{"formula": "Be/Hf co-substituted wurtzite AlN with cation-site fractions of 12.5% Be and 12.5% Hf", "case": "unstressed single-domain crystal, disorder represented by a single Al36Be6Hf6N48 quasirandom cell", "xc": "r²SCAN+rVV10", "clamped-ion e33 [C/m²]": -0.46, "e33, ionic part [C/m²]": 2.77, "clamped-ion elastic constant C33 [GPa]": 438}
{"formula": "polar orthorhombic (Pca21) HfO2 with Sr on 6.25% of the cation sites and compensating vacancies on 3.12% of the O sites", "case": "one Hf30Sr2O62 quasi-random supercell as a single-domain (111) film, equibiaxial strain of 0%, Voigt axes set with 1 on the long axis and 3 on the polarization vector counted from the fluorite structure", "xc": "r²SCAN+rVV10", "clamped-ion e33 [C/m²]": 0.53, "e33, ionic part [C/m²]": -1.91, "clamped-ion elastic constant C33 [GPa]": 426}
{"formula": "wurtzite-type AlN with gallium substituted on 33.3% of the cation sites", "case": "unstressed single-domain crystal, disorder represented by a single Al32Ga16N48 quasirandom cell", "xc": "r²SCAN+rVV10", "clamped-ion e33 [C/m²]": -0.60, "e33, ionic part [C/m²]": 1.79, "clamped-ion elastic constant C33 [GPa]": 477}
{"formula": "wurtzite-type GaN with scandium substituted on 25% of the cation sites", "case": "(0001) thin film under -1% biaxial strain, one quasirandom Ga36Sc12N48 supercell, monodomain state", "xc": "r²SCAN+rVV10", "clamped-ion e33 [C/m²]": -0.94, "e33, ionic part [C/m²]": 2.18, "clamped-ion elastic constant C33 [GPa]": 396}
{"formula": "wurtzite-type AlN with scandium substituted on 16.7% of the cation sites", "case": "(0001) thin film under 0% biaxial strain, one quasirandom Al40Sc8N48 supercell, monodomain state", "xc": "r²SCAN+rVV10", "clamped-ion e33 [C/m²]": -0.49, "e33, ionic part [C/m²]": 2.48, "clamped-ion elastic constant C33 [GPa]": 414}
{"formula": "polar orthorhombic (Pca21) ZrO2 with La on 6.25% of the cation sites, Ti on 3.12% of the cation sites and compensating vacancies on 1.56% of the O sites", "case": "stress-free, one quasi-random Zr29La2TiO63 cell, single domain, axis 1 the long one and 3 along the polarization as counted from fluorite", "xc": "r²SCAN+rVV10", "clamped-ion e33 [C/m²]": 0.61, "e33, ionic part [C/m²]": -2.47, "clamped-ion elastic constant C33 [GPa]": 409}
{"formula": "Mg/Ge co-substituted wurtzite GaN with cation-site fractions of 25% Mg and 25% Ge", "case": "unstressed single-domain crystal, disorder represented by a single Ga24Mg12Ge12N48 quasirandom cell", "xc": "r²SCAN+rVV10", "clamped-ion e33 [C/m²]": -0.69, "e33, ionic part [C/m²]": 1.64, "clamped-ion elastic constant C33 [GPa]": 423}
{"formula": "polar orthorhombic (Pca21) Hf0.5Zr0.5O2 with Sc on 6.25% of the cation sites and compensating vacancies on 1.56% of the O sites", "case": "(001) film at +1% biaxial strain, one quasi-random Hf15Zr15Sc2O63 cell, single domain, axis 1 the long one and 3 along the polarization as counted from fluorite", "xc": "r²SCAN+rVV10", "clamped-ion e33 [C/m²]": 0.58, "e33, ionic part [C/m²]": -2.20, "clamped-ion elastic constant C33 [GPa]": 425}
{"formula": "polar orthorhombic (Pca21) HfO2 with Sr on 3.12% of the cation sites and compensating vacancies on 1.56% of the O sites", "case": "one Hf31SrO63 quasi-random supercell as a single-domain (111) film, equibiaxial strain of +3%, Voigt axes set with 1 on the long axis and 3 on the polarization vector counted from the fluorite structure", "xc": "r²SCAN+rVV10", "remark": "functionals disagree widely", "clamped-ion e33 [C/m²]": 0.55, "e33, ionic part [C/m²]": -2.31}
{"formula": "In/La co-substituted wurtzite AlN with cation-site fractions of 12.5% In and 12.5% La", "case": "unstressed single-domain crystal, disorder represented by a single Al36In6La6N48 quasirandom cell", "xc": "r²SCAN+rVV10", "clamped-ion e33 [C/m²]": -0.62, "e33, ionic part [C/m²]": 2.17, "clamped-ion elastic constant C33 [GPa]": 389}
{"formula": "cerium-doped HfO2 in the polar Pca2_1 phase, Ce on 6.25% of cation sites", "case": "one Hf30Ce2O64 quasi-random supercell as a single-domain (111) film, equibiaxial strain of 0%, Voigt axes set with 1 on the long axis and 3 on the polarization vector counted from the fluorite structure", "xc": "r²SCAN+rVV10", "clamped-ion e33 [C/m²]": 0.63, "e33, ionic part [C/m²]": -2.07, "clamped-ion elastic constant C33 [GPa]": 444}
{"formula": "cation-codoped polar orthorhombic ZrO2 containing Al (6.25% of cation sites) and Ta (6.25% of cation sites)", "case": "one Zr28Al2Ta2O64 quasi-random supercell as a single-domain (001) film, equibiaxial strain of -2%, Voigt axes set with 1 on the long axis and 3 on the polarization vector counted from the fluorite structure", "xc": "r²SCAN+rVV10", "remark": "functionals disagree widely", "clamped-ion e33 [C/m²]": 0.64, "e33, ionic part [C/m²]": -1.54}